First-principles data

Cu2InTm2 [P4/mbm] was studied in r2SCAN, where its partial DOS of Tm 5d states at EF per eV and Tm atom equals 1.09, its partial DOS of Cu 3d states at EF per eV and Cu atom equals 0.092, its partial DOS of In 5s states at EF per eV and In atom equals 0.020 and its partial DOS of In 5p states at EF per eV and In atom equals 0.47.
Within r2SCAN, Hf2Zr3Fe2 [C2/m] is found to have a partial DOS of Hf 5d states at EF per eV and Hf atom of 1.20, a partial DOS of Zr 4d states at EF per eV and Zr atom of 0.78 and a partial DOS of Fe 3d states at EF per eV and Fe atom of 0.53.
Ni5O24P6Ti [R3] was studied in r²SCAN+U, where its partial DOS of Ni 3d states at EF per eV and Ni atom equals 0.22, its partial DOS of Ti 3d states at EF per eV and Ti atom equals 0.014, its partial DOS of P 3p states at EF per eV and P atom equals 0.008 and its partial DOS of O 2p states at EF per eV and O atom equals 0.21.
AgAu2La2 [P4/mbm] was studied in r2SCAN, where its partial DOS of La 5d states at EF per eV and La atom equals 1.28, its partial DOS of La 4f states at EF per eV and La atom equals 0.15, its partial DOS of Ag 4d states at EF per eV and Ag atom equals 0.045 and its partial DOS of Au 5d states at EF per eV and Au atom equals 0.060.